First-principles data

| formula | symmetry | theory | result |
|---|---|---|---|
| TaGa2SbO8 | Cmmm, No. 65 | r2SCAN | shear modulus 110 GPa; Young's modulus 283 GPa; negative ratio of transverse to axial strain 0.28; mass density 7.29 g/cm³; B 209 GPa; universal anisotropic index 1.5 |
| eldfellite (sodium iron(III) sulfate) | - | r2SCAN+U | elastic modulus c44 33.6 GPa; elastic modulus c55 22.0 GPa; elastic modulus c66 41.1 GPa; elastic modulus c15 -12.0 GPa; elastic modulus c25 -10.1 GPa; elastic modulus c35 -7.4 GPa |
| AgLaFr2Br6 | Fm-3m, No. 225 | r2SCAN+rVV10 | energy above hull (E_hull) 11 meV/atom; mass density 5.21 g/cm³; formation enthalpy with spin-orbit coupling -1.816 eV per atom |
| NbTaY2Si2 | P-4m2, No. 115 | r2SCAN | computed band gap with SOC 0.00 eV |
| YCa2SrTe4 | P2/m, No. 10 | r2SCAN+rVV10 | elastic modulus c11 81.6 GPa; elastic modulus c12 23.3 GPa; elastic modulus c13 32.4 GPa; elastic modulus c22 81.5 GPa; elastic modulus c23 33.9 GPa; elastic modulus c33 72.0 GPa |
| Mo3MnB4 | Pm | r2SCAN | bulk resistivity times mean free path along the axis where the product is largest 24.4 ×10⁻¹⁶ Ω m² |
| Pu2LiKCl8 | P2/m, No. 10 | r2SCAN+rVV10 | magnetization M 0.00 μ_B/atom |
| Pt4CoLa7 | Cm, No. 8 | r2SCAN | bulk resistivity times mean free path along the axis where the product is largest 34.2 ×10⁻¹⁶ Ω m² |